Calculated properties

MnZnCl₂ [C2/m, #12] | PBEsol+SOC | largest local magnetic moment (spin contribution): 4.332 μ_B | maximum absolute local orbital moment: 0.005 μ_B
TlHgRhI₆ [P312, #149] | PET-MAD-S 1.6 (machine-learned potential) (remark: without LO-TO splitting) | top zone-centre optical mode: 191 cm-1
ordered ZnS₀.₂Te₀.₈ [I4̄, #82] | DFT (r2SCAN) | wavenumber of the lowest-lying optical phonon at the Brillouin zone centre (negative if imaginary): 67.27 cm-1 | direction-averaged optical dielectric constant: 7.477 | static refractive index n(0) averaged over directions: 2.734
ordered Ga₀.₅Al₀.₅P [P2/m, #10] | DFT (r2SCAN) | VRH shear modulus G: 52.54 GPa | Young's modulus (Voigt–Reuss–Hill average): 129.6 GPa | Voigt-Reuss-Hill Poisson ratio ν_VRH: 0.233 | HV (empirical estimate): 7.934 GPa | vL (polycrystal): 6.892 km/s
Ba₂FeWO₆ double perovskite [Fm3̄m, #225] | DFT (r2SCAN) (remark: without LO-TO splitting) | top zone-centre optical mode: 733 cm-1
YCuOS [P4/nmm, #129], under an applied pressure of 5 GPa | Hartree-Fock | volume per atom: 16.3 Å3/atom
W₂IrNi [Pmm2, #25] | DFT (r2SCAN) | wavenumber of the lowest-lying optical phonon at the Brillouin zone centre (negative if imaginary): 90.62 cm-1
Pb₂SnS₂Te [P3̄m1, #164], -1.2% strain applied along the [0001] axis | hybrid DFT (HSE06) | theoretical electronic band gap: 0.49 eV
LaAg₂Al₂ [I4/mmm, #139], under an applied pressure of 3 GPa | LAK | volume per atom: 21.7 Å3/atom
HgSn2ZnTe4 [C2/m] | hybrid DFT (HSE06) | volume per atom: 28.6 Å3/atom
B11 AgTi [P4/nmm] | DFT (r2SCAN) | phonon-limited basal-plane resistivity at 300 K: 9.490 μΩ cm | ρph(300 K) along c: 15.70 μΩ cm | total EPC strength λ: 0.181 | average distance an electron travels between collisions at 300 K: 17.70 nm
Ti₂Al [P6₃/mmc, #194] | PET-MAD-S 1.6 (machine-learned potential) (remark: without LO-TO splitting) | top zone-centre optical mode: 356 cm-1
Pd₂Cu₂Zn [I4/mmm, #139] | hybrid DFT (HSE06) | compression modulus: 143 GPa
K₂CdTe₂ [Ibam, #72] | DFT (r2SCAN) (remark: without LO-TO splitting) | top zone-centre optical mode: 158 cm-1
ScIn2Al [I-4m2] | LAK | ΔEf: -0.26 eV per atom
Hf₃GeSn₂ [P3m1, #156] | DFT (r2SCAN) | wavenumber of the lowest-lying optical phonon at the Brillouin zone centre (negative if imaginary): 23.81 cm-1
AuInS₂ [R3̄m, #166] | LAK | electron effective mass m*: 0.24 m_0
ordered Al₀.₇₅In₀.₂₅As [P4̄3m, #215] | hybrid DFT (HSE06) | theoretical lowest direct band-gap energy E_dir: 2.183 eV
BaCuGe [P6̄m2, #187] | WC | density of states within about 0.2 eV of the Fermi energy: 0.813 states/eV per atom | average Fermi velocity: 3.575 10⁵ m/s
ordered Ga₀.₇₅Al₀.₂₅P₀.₇₅Sb₀.₂₅ [R3m, #160] | GAM | compression modulus: 66 GPa
CrB-type NbB [Cmcm], -1.6% biaxial strain in the (001) plane | OFR2 | density of states within about 0.2 eV of the Fermi energy: 0.223 states/eV per atom | average Fermi velocity: 6.032 10⁵ m/s | strain energy: 11.48 meV per atom | mean in-plane stress σ∥ (positive = tensile): -10.18 GPa
AgCu2PSe4 [I-42m] | PET-MAD-S 1.6+D3(BJ) (machine-learned potential) | compression modulus: 65 GPa
Zr2Cr3Ir [R-3m], on the lattice of Zr2V3Ir | DFT (r2SCAN) | mean nearest-neighbour (NN) spacing: 2.742 angstrom | mean distance d_avg of the 6 nearest atoms from the Cr site: 2.595 angstrom
RbNa₂H₃ [Immm, #71] | DFT (r2SCAN) | lattice parameter along the a axis: 3.874 angstrom | unit cell dimension b: 4.753 angstrom | unit-cell parameter c: 11.95 angstrom | ρ: 2.029 g/cm3 | mean nearest-neighbour (NN) spacing: 2.412 angstrom